{"compound": "hexagonal V₂Cu₃Ir₃", "space_group": "P6̄m2, hexagonal", "system": "on the lattice of V2Ru3Ir3", "method": "DFT-r2SCAN", "average nearest-neighbour interatomic distance [Å]": 2.648, "mean distance d_avg of the 12 nearest atoms from the Cu site [Å]": 2.678}
{"compound": "orthorhombic HfTaNb", "space_group": "Imma, orthorhombic", "method": "DFT (LDA)", "average volume per atom [A^3/atom]": 18.8}
{"compound": "VGeS4", "space_group": "I41md", "method": "HSE12s", "DOS within ~0.4 eV of EF [states/eV per atom]": 0.372}
{"compound": "tetragonal Al₂BP₃", "space_group": "I4̄m2, tetragonal", "method": "TASK", "theoretical minimum vertical band gap [eV]": 1.705}
{"compound": "hexagonal CaCdNH", "space_group": "P6₃mc, hexagonal", "method": "SevenNet-0 (machine-learned potential)", "formation energy per atom [eV per atom]": -0.29}
{"compound": "hexagonal W₃Se₂Te₄", "space_group": "P6̄m2, hexagonal", "system": "-1.6% uniaxial strain along [0001]", "method": "r²SCAN+rVV10", "⟨ε⊥⟩ [%]": 0.093}
{"compound": "orthorhombic Mo₂RuNi", "space_group": "Pmm2, orthorhombic", "method": "DFT-PBEsol", "formation energy per atom [eV per atom]": 0.02}
{"compound": "cubic gallium orthoniobate", "space_group": "F4̄3m, cubic", "method": "DFT-HSE06", "theoretical band gap Eg [eV]": 6.57}
{"compound": "monoclinic WAlO₄", "space_group": "C2/m, monoclinic", "system": "+0.5% biaxial strain in the (010) plane", "method": "DFT-r2SCAN", "energy difference ΔE with respect to the unstrained lattice [meV per atom]": 0.817, "average in-plane normal stress (+ tensile, − compressive) [GPa]": 2.608}
{"compound": "rhombohedral ordered BeCd₀.₅Zn₀.₅Se₂", "space_group": "R3m, rhombohedral", "method": "DFT-HSE06", "theoretical band gap Eg [eV]": 2.48}
{"compound": "hexagonal BaIn₂", "space_group": "P6₃/mmc, hexagonal", "method": "DFT-PBEsol", "arithmetic mean of the Voigt and Reuss shear moduli [GPa]": 26.59, "Hill-averaged Young's modulus [GPa]": 63.87, "second-order elastic constant C11 [GPa]": 74.34, "second-order elastic constant C12 [GPa]": 30.28, "second-order elastic constant C13 [GPa]": 18.67, "second-order elastic constant C33 [GPa]": 47.92}
{"compound": "cubic VPd₃", "space_group": "Pm3̄m, cubic", "system": "+1.6% biaxial strain in the (111) plane", "method": "DFT-HSE06", "remark": "not the ground state", "theoretical band gap Eg [eV]": 0.00}